## hexagonal Os [#194], free-standing (0001) slab, 0.65 nm thick,, 3 atomic layers, with 7.7 Cl atoms/nm² adsorbed in an ordered layer on the top face, 300 K, current along [11-20]
RPBE on rescaled r2SCAN geometries results
remark: not checked against measurements; the adsorbed atoms are so close that they probably repel and overlap
conductance per unit width in the ballistic limit (Fermi energy shifted by -0.2 eV): 9.45 G₀/nm
conductance per unit width in the ballistic limit (Fermi energy shifted by -0.1 eV): 9.13 G₀/nm
conductance per unit width in the ballistic limit (Fermi energy shifted by +0.1 eV): 9.36 G₀/nm
conductance per unit width in the ballistic limit (Fermi energy shifted by +0.2 eV): 9.58 G₀/nm

## m-HfO<sub>2</sub>, Pd replacing Hf (Pd<sub>Hf</sub>), charge +2, spin 1, about C1 symmetry, nucleus: O with 1 Pd at 2.10 Å and 3 Hf at 2.20 to 2.46 Å, 3.14 Å from the atom with the most spin
r2SCAN on HSE06 geometries results
¹⁷O C<sub>Q</sub>: -5.25 MHz
net spin within the atom's Voronoi cell: 0.061 electrons

## gaseous CoCl2(thf), name: dichloro(tetrahydrofuran)cobalt
G0W0@ωB97X-D3(BJ)//ωB97X-D3(BJ) results
remark: not checked against measurements
binding energy of the occupied level numbered 7 from the HOMO, degenerate sets counted once: 11.2 eV
binding energy of the occupied level numbered 8 from the HOMO, degenerate sets counted once: 11.5 eV
binding energy of the occupied level numbered 9 from the HOMO, degenerate sets counted once: 11.5 eV
binding energy of the occupied level numbered 10 from the HOMO, degenerate sets counted once: 11.5 eV
binding energy of the occupied level numbered 11 from the HOMO, degenerate sets counted once: 11.6 eV
binding energy of the occupied level numbered 12 from the HOMO, degenerate sets counted once: 11.7 eV

## bare Pt(111) surface, C atom (in CH3; bonded to 3 H, and to Pt of the surface) of reacted SiMe3(NHSiMe3) (split into C5H16NSi2 (on Pt) and CH3 (on Pt)), coverage 0.94 per nm²
RPBE ΔSCF on r2SCAN+rVV10 geometries results
remark: not checked against measurements; other products may be lower
core-level C 1s binding-energy shift (relative to C bonded to 3 H and Si in gaseous SiMe3(NHSiMe3), after adding the adsorbate-free surface's work function): -0.72 eV

## 3C-SiC(001)-2×1 surface, H-covered apart from the reacting site, band of the bend of SiH bonded to two C and Si (the higher in wavenumber of 2 such; one mode per cell) beside the reacting site before the step C2H2(g) → C2H2* (at the two atoms of one dimer (bare Si and bare Si)), 1.5 nm² cell
PBEsol results
remark: less sure, as it couples to atoms that were held
harmonic frequency: 695 cm⁻¹

## amorphous In-Ga-Zn-O (In:Ga:Zn = 2:1:1), O atom (bonded to 2 Ga and 1 Zn; to 1 In, 2 Ga and 1 Zn without the defect; 2.65 Å from the defect) at interstitial H (charge -1; as a hydroxyl; nearest metals Ga at 2.4 Å, In at 2.5 Å, Ga at 2.7 Å, Zn at 2.7 Å and In at 2.7 Å)
r2SCAN results
remark: such values missed their lab check; a learned potential made the glass; metals trap two of the electrons, and in HSE06 such forms are almost never as stable as charge +1; includes a lasting rearrangement of the glass
¹⁷O C_Q: -3.15 MHz
EFG tensor asymmetry: 0.83

## a-Si<sub>3</sub>N<sub>4</sub> with F and NH after structural rearrangement, one impact of a neutral 25 eV Ne atom, incident along the normal, aimed at a point 0.1 Å from the highest Si atom, on a line that passes 0.69 Å from F 0.6 Å above the top and 0.10 Å from Si 0.8 Å below the top, slab at 0 K, at the moment of the greatest force on the projectile
r2SCAN+rVV10 on r2SCAN geometries results
remark: not checked against measurements; one trajectory, not a mean; a learned potential made the glass
potential energy U, with U = 0 for the slab at rest and the projectile infinitely far away: 9.60 eV

## Cl on O's site in amorphous Ga-Zn oxide (Ga:Zn = 1:1), at an O site originally bonded to Ga at 1.86 Å, Ga at 1.87 Å, Zn at 1.93 Å
HSE06 (relaxed in HSE06) results
remark: a learned potential made the glass; not checked against measurements; one site in one model
Fermi level, counted upwards from the conduction band minimum, at which the ion takes two electrons and parts into a neutral O vacancy and a distant ion (charge +1): -0.44 eV

## surface reaction BHF_ads → BH_ads + F_ads on single-crystal Ir(100)
r2SCAN+rVV10//rev-vdW-DF2 results
remark: the same calculation in rev-vdW-DF2 missed its lab check
transition-state energy relative to the adsorbed reactant: 0.62 eV

## cubic Mg<sub>3</sub>CdTe<sub>4</sub> [#215], Pt replacing Cd (Pt<sub>Cd</sub>), an ordered alloy, with the pure elements as reservoirs
r2SCAN+rVV10 with HSE06 band edges results
remark: not checked against measurements
defect formation enthalpy with the Fermi energy at midgap: 2.57 eV
preferred defect charge q with the electron chemical potential at mid-gap: 0.00 e

## gaseous InMe(SiH3), name: methyl(silyl)indium
binary-encounter-Bethe (BEB) theory on G0W0 levels//ωB97X-D3(BJ) results
remark: not checked against measurements
total ionization cross section at an incident electron energy of 8 eV: 0.235 Å²
total ionization cross section at an incident electron energy of 10 eV: 0.833 Å²
total ionization cross section at an incident electron energy of 12 eV: 1.57 Å²
total ionization cross section at an incident electron energy of 15 eV: 3.46 Å²
total ionization cross section at an incident electron energy of 20 eV: 6.53 Å²
total ionization cross section at an incident electron energy of 30 eV: 10.4 Å²

## SnCl<sub>4</sub> adsorbed at the bare (100) face of cubic TaN, distorted, coverage 0.65 per nm², intact
r2SCAN+rVV10 results
remark: this method missed its lab check; partly dissociated, with a bond stretched by over 18%; the thin slab distorts; the surface is metastable, as it has a lower form; at best metastable, as a reacted form is lower in r2SCAN+rVV10
E<sub>slab</sub>+ads − E<sub>slab</sub> − E<sub>ads</sub>,free: -6.80 eV

## Nb3 cluster adsorbed on monolayer MoTe<sub>2</sub>, lowest form found, unreacted with the surface
PBEsol results
remark: the same calculation in r2SCAN+rVV10 missed its lab check
formation energy per atom with respect to bulk metal: 3.11 eV

## Si-doped t-Hf<sub>0.25</sub>Zr<sub>0.75</sub>O<sub>2</sub> (P42/nmc, 3.12% Si on cation sites), stress-free, one quasi-random Zr24Hf7SiO64 cell
LDA results
remark: not checked against measurements
shortest pseudocubic lattice parameter: 5.022 Å
intermediate pseudocubic lattice parameter: 5.023 Å
longest edge of the pseudocubic cell: 5.086 Å

## N at the Σ3 CSL twist boundary on the (110) plane of bcc W, interstitial, 2.35 solute atoms per nm²
r2SCAN results
minimum N-W internuclear distance: 2.02 Å
Bader partial charge on the N solute: -1.66 e
normal expansion relative to the clean grain boundary: 0.09 Å

## gaseous AsMe2(OiPr), name: isopropoxydimethylarsine
binary-encounter-Bethe (BEB) theory on G0W0 levels//ωB97X-D3(BJ) results
remark: not checked against measurements
ionization rate constant K<sub>iz</sub> for Maxwellian electrons at T<sub>e</sub> = 2 eV: 5.5e-16 m³/s
ionization rate constant K<sub>iz</sub> for Maxwellian electrons at T<sub>e</sub> = 3 eV: 4.3e-15 m³/s
ionization rate constant K<sub>iz</sub> for Maxwellian electrons at T<sub>e</sub> = 5 eV: 2.8e-14 m³/s
ionization rate constant K<sub>iz</sub> for Maxwellian electrons at T<sub>e</sub> = 10 eV: 1.5e-13 m³/s

## α-cristobalite SiO<sub>2</sub>(101) with a single-silanol density of 4.9 nm⁻², band of the symmetric N-C stretch of CH3 bonded to N (3 modes per cell) at the reacting site after the step La-O-H* + Hf(NMe2)4 → La-O-Hf(NMe2)3* + HNMe2 (earlier: LaCp3 binds at O-H and loses Cp as CpH, then H2O replaces the grafted group's Cp with OH, releasing CpH (twice)), 1.6 nm² cell
r2SCAN+rVV10 results
remark: not checked against measurements; other bonds also changed, which the equation doesn't show; the product may have lower forms
infrared band strength per cell for out-of-plane polarisation: 33 km/mol

## m-phase HfO<sub>2</sub>(001) on an amorphous SiO<sub>2</sub> layer, O atom (bonded to 2 Si at 1.64 Å with an angle of 136°; 4.6 Å from the defect's centre; 4.1 Å into the amorphous SiO2 from the other interface) at an O vacancy (charge 0; 6.2 Å into the amorphous SiO2 from the interface) in a stack
HSE06 ΔSCF results
remark: atoms' shifts narrowly missed their lab check; one small model of the interface
defect-induced shift in the O 1s binding energy of the same atom: -0.07 eV

## interstitial metal atom, W, in organosilicate low-k dielectric (SiCOH) with [CH3]/[Si] = 2/3, charge 0, mean over cells' lowest sites
r2SCAN+rVV10 on r2SCAN geometries results
remark: not checked against measurements; the glass is a bond-switching model
incorporation energy with respect to bulk W: 5.04 eV
E<sub>sol</sub> (ref. free W atom): -3.31 eV

## In-on-Al substitutional defect near the amorphous Al<sub>2</sub>O<sub>3</sub>/amorphous InGa<sub>3</sub>Zn<sub>2</sub>O<sub>8</sub> heterointerface, 0.0 Å into the amorphous InGa3Zn2O8 from interface 2, at a site bonded to 4 O
r2SCAN results
remark: one site in one model; a metastable level in HSE06; the glass itself may hold the carrier; the same calculation in HSE06 missed its lab check
defect level (+1/0) above E<sub>V</sub> of a-InGa<sub>3</sub>Zn<sub>2</sub>O<sub>8</sub>: 0.32 eV

## gas-phase ligand exchange between HfF<sub>4</sub> and SnCl<sub>4</sub> to form HfClF<sub>3</sub> and SnCl<sub>3</sub>F
transition-state theory with Eckart tunneling on CCSD(T)//ωB97X-D3(BJ) results
remark: not checked against measurements; overstated, as the saddle lies below the reactants; its basis overbinds saddles with such heavy atoms, so the barrier is probably too low
base-10 logarithm of the limiting high-pressure rate constant k<sub>∞</sub> in cm³ molecule⁻¹ s⁻¹ at 100 °C: -15.8
base-10 logarithm of the limiting high-pressure rate constant k<sub>∞</sub> in cm³ molecule⁻¹ s⁻¹ at 200 °C: -14.2
base-10 logarithm of the limiting high-pressure rate constant k<sub>∞</sub> in cm³ molecule⁻¹ s⁻¹ at 300 °C: -13.6
base-10 logarithm of the limiting high-pressure rate constant k<sub>∞</sub> in cm³ molecule⁻¹ s⁻¹ at 400 °C: -13.6

## decomposition of Ni(CO)<sub>4</sub>* to Ni(CO)<sub>3</sub>* + CO* on the (111) face of NiSi terminated by both nickel and silicon and carrying 7.8 Ni adatoms per square nanometer, 1.16 nm² cell
rev-vdW-DF2 results
remark: this method missed its lab check on clean surfaces' barriers; the saddle is mainly another motion than the bond's breaking
apparent activation energy relative to the gas-phase reactant: -2.57 eV

## HfF<sub>4</sub>(100) with one added HfF<sub>4</sub> unit, reaction Hf* + 4 F* + 2 HCOOH(g) → HfF2(HCOO)2(g) + 2 HF(g) at the added Hf atom (originally bonded to 6 F), 1.52 nm² cell
RPBE//r2SCAN+rVV10 results
remark: r2SCAN+rVV10 missed its lab check on which materials etch
ΔE<sub>overall</sub> per atom removed: 0.66 eV

## asymmetric 61.9° grain boundary (1 -5 5)/(-7 -1 1) (Σ17) in A15 Mo3Si
LAK + Landauer transport results
remark: the same calculation in r2SCAN missed its lab check on pure metals' clean boundaries; may not be converged
areal resistance: 1.78 fΩ m²
electron reflection coefficient R (mean), (1 -5 5) side incidence: 57.7 %
electron reflection coefficient R (mean), (-7 -1 1) side incidence: 59.4 %
Landauer conductance per unit area: 0.3290 ×10¹⁵ S/m²

## H_i point defect near the interface of a-La<sub>2</sub>O<sub>3</sub> on a-SiO<sub>2</sub>, 1.6 Å into the amorphous La2O3 from interface 1, bonded to 1 La + 1 O at charge +1, bonded to 3 La at charge -1
HISS results
remark: one site in one model; one charge is only metastable; the H stays a proton, with its electrons on the stack's own atoms; its depth differs with its charge; the same calculation in HSE06 missed its lab check
defect level (+1/0) above E<sub>V</sub> of a-La<sub>2</sub>O<sub>3</sub>: 5.48 eV

## GeS<sub>2</sub> glass, one Cl2 molecule, at one cell's lowest site, centred 3.15 Å from the nearest atom of the undisturbed glass, closest contact Cl to S 3.07 Å, at rest
r2SCAN+rVV10 results
remark: a learned potential made the glass; for the intact gas, which may also react with the glass
harmonic vibrational frequency of the guest's highest mode with the glass atoms frozen: 430 cm⁻¹
2nd largest harmonic wavenumber of the guest species with the host immobilized: 130 cm⁻¹
3rd highest harmonic frequency from the guest-only partial Hessian: 110 cm⁻¹
4th highest harmonic eigenfrequency of the guest with the glass immobilised: 90 cm⁻¹
5th highest harmonic eigenfrequency of the guest with the glass immobilised: 60 cm⁻¹
6th highest harmonic eigenfrequency of the guest with the glass immobilised: 60 cm⁻¹

## rhombohedral LaAlO<sub>3</sub>, defect pair of interstitial H and interstitial H (H<sub>i</sub>–H<sub>i</sub>), charge +2, Ci symmetry, local vibrational mode: the 4th highest of 5, shared by the defect's H and H
r2SCAN results
harmonic vibrational frequency: 1131 cm⁻¹
harmonic vibrational frequency of the doubly deuterated defect (both H → D): 808 cm⁻¹

## O vacancy near the interface of HfO2/SiO2 on Si(001) (model 2), 2.0 Å into the amorphous HfO2 from interface 3, the second interface of SiO2 with HfO2, at a site bonded to 3 Hf
r2SCAN results
remark: one site in one model; a metastable level in HSE06; a nearby site is lower; a lower state of another sort isn't counted; the same calculation in HSE06 missed its lab check
(+1/0) charge transition level above the Si VBM: 0.46 eV

## rutile-structured TiO<sub>2</sub> with Ti-site Ce substitution (1 in 16 f.u.), stress-free, space group Cm, the ideal rutile cell's axes a ≤ b, single domain at 0 K and fixed strain
PBEsol results
remark: the same calculation in r2SCAN+rVV10 missed its lab check; the rutile cell can't hold a distortion that may lower it; functionals disagree on how polar it is; the cell is polar, so this may be a frozen ferroelectric's response; its symmetry isn't settled; undoped rutile TiO2 comes out much too soft
effective k value along b over ±1 MV/cm: 363
induced polarization ΔP<sub>b</sub> at 1 MV/cm (E ∥ b, polarity with the weaker response): 31.83 μC cm⁻²
energy storage density at 1 MV/cm along b, in the stiffer direction: 8.59 J/cm³
b-axis polarisation at 1 MV/cm relative to zero field (softer sense): 32.27 μC cm⁻²
energy storage density at 1 MV/cm along b, in the softer direction: 8.76 J/cm³

## Al<sub>2</sub>O<sub>3</sub> on the cation-terminated (001) face of In<sub>0.5</sub>Ga<sub>0.5</sub>As, As atom (bonded to 1 Si at 2.52 Å, 1 Ga at 2.59 Å and 2 In at 2.63 to 2.67 Å; bonded to the added Si; 1.9 Å into the In0.5Ga0.5As from the interface) at a Ga dangling bond (backed by two As and one O) with Si in place of the Ga (charge +1; spin moment 1 μB; 0.5 Å into the In0.5Ga0.5As from the interface) in a stack
r2SCAN ΔSCF on HSE06 geometries results
remark: atoms' shifts narrowly missed their lab check; one small model of the interface; the alloy is an ordered stand-in; the mean of any spin-split line; the defect has rebonded away from its first site
defect-induced shift in the As 3d binding energy of the same atom: 0.48 eV

## cubic GaAs [#216], Si_Ga at the As core of the vacancy-type Frank partial, Burgers vector 1/3⟨111⟩, line along ⟨110⟩, fault plane (111), lowest core structure found, one defect per 16.0 Å of line
r2SCAN results
remark: this method missed its lab check in Si; includes the potential of a charged line, which depends on the cell
defect–dislocation binding energy at E<sub>F</sub> = E<sub>V</sub> + 0.09 eV, positive for attraction: 0.41 eV
defect–dislocation binding energy at E<sub>F</sub> = E<sub>V</sub> + 0.85 eV, positive for attraction: 0.85 eV

## reaction AlH(CH3)2* → AlH(CH3)* + CH3* on Al-terminated RuAl(100) precovered with 3.1 (Cp) per nm², 1.61 nm² cell
harmonic transition-state theory on r2SCAN+rVV10//rev-vdW-DF2 results
remark: the same calculation in rev-vdW-DF2 missed its lab check on clean surfaces' barriers; any barrier to entering the layer is left out; no saddle, and the path may rise further
base-10 logarithm of the reaction probability per incident gas molecule at 300 °C, if not blocked by the layer: -2.3